Simulation summary

## clean Ru(0001) surface, reaction [C5H7O2]* + Ru(PhEt)(Et-chd) → [C5H7O2]Ru(PhEt)* + Et-chd (Ru(PhEt)(Et-chd) = (1-ethyl-1,4-cyclohexadiene)(ethylbenzene)ruthenium) at a full inhibitor layer of acetylacetone (enol) (bound by Hacac → C5H7O2* + ½ H2; 2.5 per nm²), 1.57 nm² cell
rev-vdW-DF2//r²SCAN+rVV10 results
remark: not checked against measurements; from a constrained structure, not a true saddle; the constraint may raise the top; the true top may be higher
transition-state energy referenced to the reactants at infinite separation: 1.90 eV
activation barrier from the adsorbed state: 2.80 eV

## the gas-phase reaction Co(nacnac)2 → Co(nacnac) + nacnac, nacnac: N,N'-dimethyl-2,4-pentanediiminato
PBE0-D3(BJ) results
Co-N bond length to the leaving ligand in the reactant: 1.955 Å
total Wiberg-Mayer bond order to the leaving ligand: 0.74
total Bader charge of the departing ligand in the reactant complex: -0.62 e
vertical electronic dissociation energy (unrelaxed fragments): 502 kJ/mol

## clean TiN(100) surface, C atom (bonded to 3 H and C) of intact adsorbed EtSH, coverage 0.86 per nm²
PBEsol ΔSCF on r²SCAN+rVV10 geometries results
remark: not checked against measurements; the hole is probably overscreened in this small cell
core-level C 1s binding-energy shift (relative to C bonded to 3 H and C in gaseous EtSH, after adding the adsorbate-free surface's work function): -1.69 eV

## substitutional hydrogen on an oxygen site, H_O, in amorphous indium gallium zinc oxide (In:Ga:Zn = 4:2:3), charge 0, with H bonded to Ga at 1.69 Å, In at 1.91 Å, and 2.60 Å from the nearest O
DFT (r2SCAN) results
remark: a learned potential made the glass
Bader atomic charge of H: -0.42 e

## monoclinic (P21/c) Hf0.5Zr0.5O2 with Gd on 12.5% of the cation sites and compensating vacancies on 3.12% of the O sites, stress-free, one quasi-random Hf14Zr14Gd4O62 cell
hybrid DFT (HSE06) results
direction-averaged clamped-strain static permittivity: 18.2
ε_min^S (static, smallest principal value): 15.9
intermediate principal static dielectric constant at constant strain: 18.6
largest principal static dielectric constant at fixed strain: 20.2

## α-quartz SiO₂ (P3₂21), N incorporated on the O sublattice, in its lowest form at each charge
DFT (r2SCAN) results
remark: not checked against measurements
relaxation volume of the defect with charge 0: 3.0 Å³

## the aqueous cleavage of the Si-O bond of Si(NH2)2(OH)-OSiH3 (a cluster model of silicon oxynitride) by OH⁻, 3 further explicit waters, etchant at 1 mol/L, associative path
LC-ωPBE-D3(BJ)/SMD//B3LYP-D4 results
remark: this method missed its lab check
reactant-complex free energy at 25 °C, referenced to the free reactants: -4.8 kJ/mol
first transition-state free energy with respect to infinitely separated reactants (silicon–oxygen bond formation and hydrogen transfer, 25 °C): 55.8 kJ/mol
Gibbs free energy change for forming the intermediate adduct from the separated reactants at 25 °C: 21.1 kJ/mol
Gibbs free energy change ΔG on going from the separated reactants to the second TS (Si–O scission) at 25 °C: 41.0 kJ/mol
ΔG(separated reactants → product complex) at 25 °C: 14.4 kJ/mol

## B2 RuAl (Pm-3m), Ag on Ru's site
RPBE results
remark: not checked against measurements
elastic dipole P, with P_ij = P δ_ij (positive for expansion of the host): 4.9 eV

## amorphous HfO2 with 6.7 OH per nm², Cl atom (bonded to B; accepting an H bond from O; one of 2 alike) of intact adsorbed BCl3, coverage 0.84 per nm²
r²SCAN ΔSCF on r²SCAN+rVV10 geometries results
remark: its lab check passed, but had no case like this; one small patch, and a learned potential made the glass; a bond of the surface opens
BE(Cl 2p3/2) relative to E_vac of the surface prior to adsorption (single-line experimental calibration): 203.96 eV

## Hf₀.₂₅Zr₀.₇₅O₂:Gd (Pca2₁, 12.5% cation-site substitution, 3.12% of O sites vacant for charge balance), stress-free, one quasi-random Zr21Hf7Gd4O62 cell
DFT-PBEsol results
remark: not checked against measurements; the polar phase is strongly distorted; a more distorted form of the stress-free polar phase is lower; uncertain, as one strain is very soft
B_VRH: 185 GPa
G_VRH: 70 GPa

## hydrogen-terminated Si₀.₅Ge₀.₅ (100)-(2×1) with singly capped dimer atoms, modified by adding 0.8 × 10¹⁴ cm⁻² of HF, recoil ejection of F from the surface, kick along the outward normal to the F atom, which has 1 F-Si bond to the surface and lies 0.76 Å below the highest atom, 1.22 nm² cell at 0 K, one trajectory after a recoil of 8.212 eV
r²SCAN molecular dynamics results
maximum restoring force F_max on F: 3.25 eV/Å
upward shift of the fluorine atom where the force is largest: 0.89 Å
θ_exit (from the surface normal, as the F comes clear): 38 °
in-plane E_k of the F recoil as it escapes the surface: 0.52 eV
kinetic energy E_k of the slab as the fluorine atom comes free of the surface: 0.53 eV
maximum atomic displacement in the slab as the F atom clears the surface: 1.17 Å

## diamond cubic Si (Fd-3m), interstitial Hf, charge +1, spin 3/2, about Td symmetry, nucleus: Hf with 10 Si at 2.51 to 2.80 Å, part of the defect and with the most spin
DD-PBE0 on HSE06 geometries results
∫(ρ↑ − ρ↓) dV over the atom's Voronoi cell: 0.687 electrons

## MoOCl adsorbed on Si-terminated tetragonal MoSi2(112)
detailed balance with unit sticking on r²SCAN+rVV10//rev-vdW-DF2 results
remark: the same calculation in rev-vdW-DF2 missed its lab check on binding energies
log10 of the desorption rate constant in s⁻¹ at 200 °C: -41.7
log10 of the desorption rate constant in s⁻¹ at 300 °C: -31.2
log10 of the desorption rate constant in s⁻¹ at 400 °C: -23.9

## additional aluminum atom in the amorphous Na₂Si₂O₅ matrix, charge 0, mean over cells
DD-PBE0 on r²SCAN geometries results
remark: not checked against measurements; a learned potential made the glass; charge or spin leaves the guest in some cells; a saddle is unconfirmed; a lower path may be missing
migration energy barrier to a distance of 10 Å, referenced to the lowest site: 4.25 eV

## wurtzite GaN (P63mc), Os on Ga's site, net spin 1 μB at charge +2 and 0 μB at charge +1
HISS results
remark: this method missed its lab check
ε(2+/+) − E_v: 1.23 eV
E_c − ε(2+/+): 2.83 eV

## hydrogenated amorphous silicon, with 10% H (modelled as H12Si108), reaction Si-Si + HF → Si-F + H-Si of one molecule with one Si-Si bond, at one 2.37 Å bond picked as typical, with the attacked Si bonded to 4 Si, and the leaving Si to 4 Si at angles of 90°, 96° and 116° to the bond
rev-vdW-DF2 on r²SCAN+rVV10 geometries results
remark: barely checked against measurements; a learned potential made the glass; some cells of the glass have a lower form; probably about 0.2 eV too low, to judge by coupled cluster on molecules; the highest of 2 saddles
transition state energy E_TS (referenced to the free gas and pristine glass): 1.17 eV

## substrate-free alpha-Al₂O₃ film (R3̄c corundum) with (011̄2) orientation and 8 layers of cations, indexed on a 4.8 × 4.8 × 13.0 Å cell, with 1 × (O added as a peroxide) on each face per 24 Å² cell
one-shot HSE06 on r²SCAN+rVV10 orbitals and geometries results
remark: not checked against measurements; the k-mesh can miss a band edge
E_ea relative to the bulk conduction-band edge (mean of both sides): 1.44 eV

## gaseous Zr(MeCp)⁻, triplet, anion of: (methylcyclopentadienyl)zirconium
ωB97X-D3(BJ) results
ZPVE: 3.007 eV

## Ga-Zn-O in the amorphous phase (Ga:Zn at. ratio 1:1), Zn atom (bonded to 4 O at 1.93 to 1.98 Å), defect-free, quenched sample 2
LAK on r²SCAN geometries results
remark: such values missed their lab check; a learned potential made the glass
⁶⁷Zn NQCC (C_Q): -7.0 MHz

## hydroxylated monoclinic ZrO2(-111), with 4.5 bridging OH per nm², reaction OH* + CF3COOH → O2CCF3* + H2O (surface group's replacement), 1.33 nm² cell
ωB97M-V//r²SCAN+rVV10 results
remark: not checked against measurements; a more strongly bound state lies off this path
precursor-state adsorption energy before reaction (negative = bound): -1.23 eV

## wurtzite GaN with Zn on 6.25% of the cation sites and W on 2.08% of the cation sites, stress-free, one quasi-random Ga44Zn3WN48 cell, single domain
r²SCAN+rVV10 results
remark: this method missed its lab check
piezoelectric charge coefficient (d33): 2.9 pm/V
piezoelectric charge coefficient (d31): -1.5 pm/V
piezoelectric charge coefficient (d15): -3.2 pm/V
d33,f of a substrate-clamped film along the c axis: 2.08 pm/V

## ZnO, Mn incorporated on the Zn sublattice, charge +1, spin 2, about Cs symmetry, nucleus: Zn with 4 O at 1.96 to 2.02 Å, 3.27 Å from the atom with the most spin, mean of 2 alike
hybrid DFT (HSE06) results
remark: the isotropic part lacks core polarization
a_iso(⁶⁷Zn): 1.02 MHz
⁶⁷Zn dipolar hyperfine coupling T (A∥ = a_iso + 2T): 0.14 MHz

## the aqueous cleavage of the Si-O bond of Si(OH)3-OH by H2PO4⁻, 3 further explicit waters, etchant at 1 mol/L, an alternative to the lowest path found, associative path
LC-ωPBE-D3(BJ)/SMD//B3LYP-D4 results
remark: this method missed its lab check
ΔG‡ at 25 °C (maximum rise in G from the reactants or any prior minimum): 54.8 kJ/mol

## OH-terminated amorphous TiO₂ (4.1 OH nm⁻²), tetrakis(dimethylamido)hafnium adsorbed on a full inhibitor layer of ethanol (bound by EtOH + OH* → C2H5O* + H2O; 4.1 per nm²), 1.46 nm² cell, gas at 10 Pa
transition-state theory on rev-vdW-DF2//r²SCAN+rVV10 results
remark: not checked against measurements; one patch of a glass that a learned potential made; with estimated vibrations
log10(equilibrium coverage) of the molecularly adsorbed species at 250 °C, as a fraction of sites and with reactions neglected: -6.7

## GaP, Zn interstitial, charge +2, no free-carrier scattering, 1e20 defects/cm³
HSE06 (partly with r²SCAN force constants) + T-matrix and Boltzmann transport results
remark: the same calculation in r2SCAN missed its lab check on dopants that give free carriers; the defect's scattering is probably a little low
average phonon-defect relaxation rate 1/τ at 0.5 THz, force-constant change only: 0.0025 ns⁻¹
average phonon-defect relaxation rate 1/τ at 1 THz, force-constant change only: 0.056 ns⁻¹
average phonon-defect relaxation rate 1/τ at 1.5 THz, force-constant change only: 0.53 ns⁻¹
average phonon-defect relaxation rate 1/τ at 2 THz, force-constant change only: 4.1 ns⁻¹
average phonon-defect relaxation rate 1/τ at 3 THz, force-constant change only: 56 ns⁻¹

## bare Cu(111), (diisopropylamino)silane adsorbed on a full inhibitor layer of aniline (bound by aniline → C6H6N* + ½ H2; 5.4 per nm²), less one molecule per cell,, 1.48 nm² cell
rev-vdW-DF2//r²SCAN+rVV10 results
remark: not checked against measurements
molecular adsorption energy (negative if bound): -0.37 eV

## hexagonal La2O3 (P-3m1), vacancy of La, net spin 1 μB at charge -2 and 0 μB at charge -3
HISS results
remark: one charge is never the lowest (negative U); such values missed their lab check
ħω_eff, charge state q = -2, along the -2/-3 configuration coordinate: 22 meV
ΔE_rel at q = -3, initial geometry q = -2: 1.39 eV
S (q = -3, from the q = -2 geometry): 49
ħω_eff, charge state q = -3, along the -2/-3 configuration coordinate: 24 meV
emission linewidth at 0 K for electron capture by the -2 charge state: 0.52 eV

## amorphous-phase In₂O₃, O atom (bonded to 4 In; 3.97 Å from the defect) at interstitial H (charge -1; as a hydroxyl; nearest metals In at 2.7 Å, In at 2.8 Å, In at 2.9 Å, In at 3.0 Å and In at 3.1 Å)
DFT (r2SCAN) results
remark: such values missed their lab check; a learned potential made the glass; it may ionize in a larger cell; metals trap two of the electrons, and in HSE06 such forms are almost never as stable as charge +1
oxygen-17 quadrupolar coupling C_Q: 3.11 MHz
electric field gradient asymmetry parameter: 0.82

## Mo (single atom) / free-standing pristine 1L 1H-WSe₂
r²SCAN+rVV10 results
remark: not checked against measurements; assumes that the spin changes freely; a lower state that displaces an atom of the sheet isn't counted
cross-layer diffusion barrier from the global-minimum site: 1.37 eV

## In-Zn-O in the amorphous phase (In:Zn at. ratio 1:2), O atom (bonded to 1 In and 3 Zn; 2.64 Å from the defect) at an O vacancy holding two H (charge 0; as two H on metals; the missing O was bonded to 4 In; nearest metals In at 2.3 Å, In at 2.6 Å, In at 2.6 Å, In at 2.8 Å and Zn at 3.0 Å)
DFT (r2SCAN) results
remark: not checked against measurements; a learned potential made the glass; with the core hole its sign may differ
O 1s BE shift (initial state only) vs. mean O BE of the defect-free film: 0.03 eV
O 1s binding energy shift without final-state effects, relative to the same atom in the absence of the defect: -0.24 eV

## amorphous In-Ga oxide (In:Ga = 1:1), O atom (of a hydroxyl; neighbours Ga at 1.92 Å (which has 5 O), In at 2.21 Å (6 O), In at 2.52 Å (6 O); H at 0.969 Å; 0.97 Å from the defect) at interstitial H (charge +1; as a hydroxyl; nearest metals Ga at 2.4 Å, In at 2.6 Å, Ga at 2.9 Å, In at 3.0 Å and In at 3.2 Å)
r²SCAN with half a core hole results
remark: such values missed their lab check; a learned potential made the glass
O K-edge XAS onset shift vs. the same atom in the defect-free structure: 2.61 eV
shift of the intensity-weighted mean energy of the O K-edge absorption vs. the same atom with the defect absent: 1.56 eV

## CH₃C(CH₂)N/NiSi(111) with mixed Ni/Si termination
rev-vdW-DF2 results
remark: this method missed its lab check
ΔE_f (vs. CH₄(g), NH₃(g), H₂(g)): 1.74 eV